First-principles data

AP-bilayer AlTe of the GaSe type in AbbA CbbC stacking, sites lettered from the bottom, anions in capitals / optB86b-vdW (remark: not checked against measurements) / interlayer shear mode of rigid layers: 13.9 cm-1 / interlayer breathing mode of rigid layers: 23.5 cm-1